Calculations on K2UNp2Te6 [C2/m, #12] with HSE06 yield a calculated E_g (direct) of 1.48 eV.
Calculations on AgNiF5 [C2/c] with r²SCAN+U yield a maximum spin moment within an atomic sphere of 1.68 μ_B and a relative energy of the lowest-lying non-altermagnetic spin structure (lowest altermagnet taken as zero) of -4.4 meV per magnetic atom.
Calculations on Zr2Co2Zn [P4/mbm] with r²SCAN + spin-orbit coupling yield a MAE/V of -0.68 MJ/m³ and a magnetic anisotropy energy (MAE) of -0.17 meV per magnetic atom.
With r2SCAN, we obtain for SmMnSi2 [Cmcm] a density of states at the Fermi energy of 0.28 per eV per atom.
Calculations on SrAgGaAl2 [Imm2, #44] with r2SCAN yield an average Bader volume of Sr of 19.3 Å^3, an average Bader volume of Ag of 25.6 Å^3, an average Bader volume of Ga of 27.4 Å^3 and an average Bader volume of Al of 17.7 Å^3.
With r2SCAN, we obtain for Co5PtS8 [F-43m, #216] a colour parameter L* of 72, an a* coordinate in CIELAB color space of 0.00, a CIELAB b* of 2 and a metric chroma C*_ab of 2.
Calculations on LiCaNpN3 [P2_1/m, #11] with r2SCAN yield an electron effective mass along [010] of 4.7 mₑ, an electron mass 4° off the ab-plane normal of 29 mₑ and an electron effective mass m_e* at 4° from a of 44 mₑ.
Calculations on CuPtCl4 [C2/c] with r²SCAN+U+rVV10 yield an EFG tensor eigenvalue V_zz for Cu of 16.5 ×10²¹ V/m², a quadrupole asymmetry parameter for copper of 0.01, a magnitude of C_Q(Cu) of 87.5 MHz and a Cu NQR frequency ν_NQR (highest line) of 43.8 MHz.
Calculations on CaOs4Si2 [Cmmm] with r2SCAN yield a mean atoms-in-molecules (AIM) charge on Ca of 1.40 e, a mean atoms-in-molecules (AIM) charge on Os of -0.38 e and a mean atoms-in-molecules (AIM) charge on Si of 0.06 e.
Calculations on Bi4SnSe7 [P-3m1] with r²SCAN+rVV10 yield an electron eff. mass (ab plane) of 0.15 mₑ and an effective mass of electrons along the crystallographic c axis of 1.1 mₑ.
Calculations on RbOsOBr4 [C2/m, #12] with r²SCAN+rVV10 yield a formation energy from the elements of -0.92 eV/atom.
Calculations on UCI [C2/m, #12] with r²SCAN+rVV10 yield an absolute local spin moment on U including SOC of 1.56 μ_B.
With r2SCAN, we obtain for Sr2Au3Sn6 [P-62m, #189] an average volume per atom of 27.1 Å³ per atom.
Calculations on Ba3Ir2NbO9 [P6_3/mmc, #194] with r2SCAN yield an electron density-of-states effective mass of 5.4 mₑ, an effective density of states at the conduction band edge at 300 K of 3.1e+20 per cm³, an energy separation to the next conduction band of the same spin of 0.00 eV, an effective mass of a hole (m*_h) of 2.4 mₑ, a hole DOS effective mass of 2.6 mₑ and a N_v at 300 K of 1.1e+20 per cm³.
Calculations on Ca2ZnOsO6 [P2_1/c, #14] with r2SCAN yield a distance between the nearest osmium and oxygen atoms of 1.91 Å, a distance between the nearest zinc and oxygen atoms of 2.06 Å and a distance between the nearest calcium and oxygen atoms of 2.32 Å.
With r²SCAN+rVV10 shifted to the HSE06 gap, we obtain for MgMn2O8 [P-3m1, #164] a refractive index perpendicular to the c axis at 589 nm of 2.55 and a refractive index for 589 nm light polarised parallel to the c-axis of 2.59.
Calculations on LiBiF6 [R-3, #148] with r2SCAN yield a bulk modulus divided by modulus of rigidity of 1.06, a P-wave velocity V_P of 2.95 km/s, a transverse acoustic velocity of 1.91 km/s, a mean sound velocity v_m of 2.09 km/s, a Debye characteristic temperature of 264 K and a minimum phonon thermal conductivity of 0.67 W/(m·K).
Calculations on Ag4Sb3S8 [R-3m, #166] with r2SCAN yield an Ag 4d PDOS at E_F (states/eV/Ag atom) of 0.31, a Sb 5s PDOS at E_F (states/eV/Sb atom) of 0.57, a Sb 5p PDOS at E_F (states/eV/Sb atom) of 0.042 and a S 3p PDOS at E_F (states/eV/S atom) of 0.94.
With r2SCAN, we obtain for MgFe3B2 [P6_422, #181] a Fe 3d PDOS at E_F (states/eV/Fe atom) of 0.61 and a B 2p PDOS at E_F (states/eV/B atom) of 0.13.
With r2SCAN, we obtain for Gd5Tc2O12 [C2/m, #12] a number of 5d electrons per gadolinium atom in filled states of 1.2, a gadolinium 5d band centre (filled states only, valence band top at zero) of -3.54 eV, a number of 4f electrons per gadolinium atom in filled states of 7.1, a gadolinium 4f band centre (filled states only, valence band top at zero) of -3.24 eV, a number of 4d electrons per technetium atom in filled states of 4.7 and a technetium 4d band centre (filled states only, valence band top at zero) of -4.22 eV.
With r2SCAN, we obtain for Ti2InSb3 [P-4m2] a bulk modulus of 87 GPa.
With r2SCAN, we obtain for TaPt9Al2 [P4/mmm, #123] a distance between the nearest platinum and aluminum atoms of 2.70 Å, a closest Pt–Pt contact distance of 2.77 Å and a distance between the nearest tantalum and platinum atoms of 2.77 Å.
With r²SCAN+U, we obtain for VOF2 [Cc, #9] a number of 3d electrons per vanadium atom in filled states of 2.9, a vanadium 3d band centre (filled states only, valence band top at zero) of -3.28 eV, a number of 2p electrons per oxygen atom in filled states of 4.6, an oxygen 2p band centre (filled states only, valence band top at zero) of -3.23 eV, a number of 2p electrons per fluorine atom in filled states of 5.6 and a fluorine 2p band centre (filled states only, valence band top at zero) of -4.66 eV.
With r2SCAN, we obtain for K3LiHg2F9 [P-3m1, #164] a mean atoms-in-molecules (AIM) charge on K of 0.91 e, a mean atoms-in-molecules (AIM) charge on Li of 0.92 e, a mean atoms-in-molecules (AIM) charge on Hg of 1.43 e and a mean atoms-in-molecules (AIM) charge on F of -0.72 e.